Computed values

crystal; symmetry; system; functional; remark; result
4H-SiC; P63mc; Mg on Si's site next to P on Si's site, in its lowest form at each charge; HSE06; not checked against measurements; "(0/−1) thermodynamic transition level above the valence band edge 0.84 eV; dε(0/-1)/dP, referenced to the VBM 1 meV/GPa; d(EC − ET)/dp, 0/-1 level 1 meV/GPa"
ZB InP; -; Be_In-P_In, most stable configuration of each charge state; DD-r2SCAN; -; "(0/−1) thermodynamic transition level above the valence band edge 1.31 eV; dε(0/-1)/dP, referenced to the VBM 18 meV/GPa; d(EC − ET)/dp, 0/-1 level 70 meV/GPa"
interstitially incorporated Rh in amorphous Sc₂O₃; -; ground-state site in each structural model, averaged over models; r2SCAN; "not checked against measurements; a learned potential made the glass"; "(+3/+2) thermodynamic transition level above the valence band edge 1.54 eV; (+2/+1) thermodynamic transition level above the valence band edge 1.83 eV; (+1/0) thermodynamic transition level above the valence band edge 2.73 eV; (0/−1) thermodynamic transition level above the valence band edge 2.78 eV"
α-Ga2O3; R-3c; Co on Ga's site; DD-RSH-CAM; "less sure for a partly filled d or f shell; the host's gap may be too wide; this method missed its lab check"; "(+2/0) thermodynamic transition level above the valence band edge 1.36 eV; (+2/0) thermodynamic transition level below the conduction band edge 4.53 eV; (0/−1) thermodynamic transition level above the valence band edge 3.30 eV; (0/−1) thermodynamic transition level below the conduction band edge 2.59 eV"
Si-I; -; Se_Si-Oᵢ, most stable configuration of each charge state; HSE06; -; "(+1/0) thermodynamic transition level above the valence band edge 0.94 eV; dε(+1/0)/dP, referenced to the VBM -9 meV/GPa; d(EC − ET)/dp, +1/0 level -8 meV/GPa"
single Co impurity atom in H-free SiOC glass with 9% C; -; ground-state site in each structural model, averaged over models; PBEsol on r2SCAN geometries; "not checked against measurements; the glass is a bond-switching model; an electronic state is unsure; this method may prefer other sites"; "(+1/0) thermodynamic transition level above the valence band edge 2.01 eV; (0/−1) thermodynamic transition level above the valence band edge 3.40 eV"
OH on S's site in free-standing monolayer SnS (puckered); -; -; r2SCAN+rVV10; "one charge is never the lowest in HSE06 (negative U); such values missed their lab check"; "(+1/0) thermodynamic transition level above the valence band edge 1.27 eV; (+1/0) thermodynamic transition level below the conduction band edge 0.60 eV; vacuum-aligned ε(+1/0) -3.68 eV; (0/−1) thermodynamic transition level above the valence band edge 1.11 eV; (0/−1) thermodynamic transition level below the conduction band edge 0.76 eV; vacuum-aligned ε(0/-1) -3.84 eV"
tetragonal HfSiO₄; I4₁/amd; B_Si-La_Hf, most stable configuration of each charge state; r2SCAN; not checked against measurements; "(0/−1) thermodynamic transition level above the valence band edge 0.55 eV; dε(0/-1)/dP, referenced to the VBM -7 meV/GPa; d(EC − ET)/dp, 0/-1 level 32 meV/GPa"
zinc-blende SiGe; F-43m; P on Ge's site next to a vacancy of Si, an ordered alloy, net spin 0 μB at charge +1 and 1 μB at charge 0; HISS; this method missed its lab check; "(+1/0) thermodynamic transition level above the valence band edge 0.24 eV; (+1/0) thermodynamic transition level below the conduction band edge 1.11 eV"
monoclinic Al₇BN₈; Cm; Crᵢ, ordered alloy; r2SCAN with HSE06 band edges; "a lower state may be missing; less sure for a partly filled d or f shell; an unsure finite-size correction; the host's gap may be too narrow"; "(+3/+1) thermodynamic transition level above the valence band edge 2.18 eV; (+3/+1) thermodynamic transition level below the conduction band edge 2.90 eV"
cubic BAs; F4̄3m; C_As-V_B, most stable configuration of each charge state; r2SCAN; "the spin is unsure; not checked against measurements"; "(−1/−2) thermodynamic transition level above the valence band edge 0.83 eV; dε(-1/-2)/dP, referenced to the VBM -2 meV/GPa; d(EC − ET)/dp, -1/-2 level -5 meV/GPa"
alpha-Al2O3; R-3c; Ta on Al's site, net spin 1 μB at charge +1 and 2 μB at charge 0; r2SCAN; this method missed its lab check; "(+1/0) thermodynamic transition level above the valence band edge 4.76 eV; (+1/0) thermodynamic transition level below the conduction band edge 2.39 eV"
cubic Y2O3; Ia-3; Zr on Y's site, on the Y site with 6 O neighbours at a mean 2.28 Å, net spin 1 μB at charge 0 and 0 μB at charge -1, in a metastable form at charge -1; HISS; "the host itself traps this carrier about as well; this method missed its lab check"; "(0/−1) thermodynamic transition level above the valence band edge 6.21 eV; (0/−1) thermodynamic transition level below the conduction band edge 0.21 eV"
rock-salt PbSe; -; Nb_Pb; DD-RSH-CAM; "spin-orbit coupling matters here, and is left out; a less sure level; less sure for a partly filled d or f shell; a charge may not be stable; this method missed its lab check"; "(+3/+2) thermodynamic transition level above the valence band edge 0.27 eV; (+3/+2) thermodynamic transition level below the conduction band edge 0.27 eV; (+2/+1) thermodynamic transition level above the valence band edge 0.40 eV; (+2/+1) thermodynamic transition level below the conduction band edge 0.14 eV"
wurtzite GaN; P63mc; As on N's site next to As on N's site, net spin 1 μB at charge +1 and 0 μB at charge 0; HSE06; -; "(+1/0) thermodynamic transition level above the valence band edge 1.25 eV; (+1/0) thermodynamic transition level below the conduction band edge 1.96 eV"
B-Nb₂O₅; C2/c; Zn_Nb; HSE06; the host's gap is unsure; "(+3/+2) thermodynamic transition level above the valence band edge 0.36 eV; (+3/+2) thermodynamic transition level below the conduction band edge 3.72 eV; (+2/+1) thermodynamic transition level above the valence band edge 1.04 eV; (+2/+1) thermodynamic transition level below the conduction band edge 3.04 eV; (+1/0) thermodynamic transition level above the valence band edge 1.43 eV; (+1/0) thermodynamic transition level below the conduction band edge 2.65 eV"